{"compound": "Sc2GaAlN4", "space_group": "P3m1", "system": "neutral Va_N (next to 1 Al and 3 Sc), 32-atom cell, from the pure elements", "method": "DFT (PBEsol)", "E_form [eV]": 4.24}
{"compound": "TiPtSi", "space_group": "F-43m", "system": "neutral Li_i, 24-atom cell, from the pure elements", "method": "r2SCAN meta-GGA", "remark": "doubtful: it includes the strain energy of another functional's geometry", "E_form [eV]": 0.35}
{"compound": "InGaAsSb", "space_group": "Pmm2", "system": "neutral Sb_As, 32-atom cell, from the pure elements", "method": "PET-OMat-S (machine-learned potential)", "E_form [eV]": 0.26}
{"compound": "SnGeSeTe", "space_group": "Pm", "system": "neutral Se-on-Ge antisite (next to 1 Se and 2 Te), 32-atom cell, from the pure elements", "method": "rVV10", "E_form [eV]": 1.08}
{"compound": "Ge3Si3N8", "space_group": "P-6", "system": "neutral H_i, 28-atom cell, from the pure elements", "method": "PET-OMat-S (machine-learned potential)", "E_form [eV]": 1.15}
{"compound": "MgGeCS", "space_group": "Pmm2", "system": "neutral S vacancy, 32-atom cell, from the pure elements", "method": "PET-OMat-S (machine-learned potential)", "E_form [eV]": 2.63}
{"compound": "Zn5S3Se2", "space_group": "Cm", "system": "neutral S vacancy (site 3 of 3), 30-atom cell, from the pure elements", "method": "DFT (PBE)", "remark": "doubtful: it includes the strain energy of another functional's geometry", "E_form [eV]": 3.16}
{"compound": "half-Heusler TiPtGe", "space_group": "F-43m", "system": "neutral Ge-on-Pt antisite, 24-atom cell, from the pure elements", "method": "PET-OMat-S+D3(BJ) (machine-learned potential)", "E_form [eV]": 3.81}
{"compound": "rutile iridium dioxide", "system": "neutral Va_Ir, 24-atom cell, O-rich", "method": "MACE-MPA-0 (machine-learned potential)", "E_form [eV]": -0.01}
{"compound": "B1 indium(III) nitride", "system": "neutral In_i, 32-atom cell, N-rich", "method": "DFT (PBE)", "remark": "doubtful: it includes the strain energy of another functional's geometry", "E_form [eV]": 9.05}
{"compound": "GeSc2SeTe3", "system": "neutral Va_Ge in a sheet, 28-atom cell, from the pure elements", "method": "DFT (PBEsol)", "E_form [eV]": 1.60}
{"compound": "InGa3Se3S", "space_group": "P3m1", "system": "neutral Va_Ga (site 3 of 3), 32-atom cell, from the pure elements", "method": "optB86b-vdW", "remark": "doubtful: it includes the strain energy of another functional's geometry", "E_form [eV]": 2.43}
{"compound": "VTaNbC3", "space_group": "P3m1", "system": "neutral C_i, 24-atom cell, from the pure elements", "method": "PET-OMat-S (machine-learned potential)", "E_form [eV]": 4.92}
{"compound": "Si2CGe", "space_group": "P3m1", "system": "neutral Ge vacancy, 36-atom cell, from the pure elements", "method": "r2SCAN meta-GGA", "remark": "doubtful: it includes the strain energy of another functional's geometry", "E_form [eV]": -1.73}
{"compound": "TaMoS4", "space_group": "P-6m2", "system": "neutral Va_Ta, 24-atom cell, from the pure elements", "method": "PET-OMat-S (machine-learned potential)", "remark": "doubtful: it includes the strain energy of another functional's geometry", "E_form [eV]": 5.54}
{"compound": "SnGeSi2O8", "space_group": "Cmm2", "system": "neutral Va_Si (site 1 of 2), 24-atom cell, from the pure elements", "method": "MACE-MPA-0 (machine-learned potential)", "E_form [eV]": 12.61}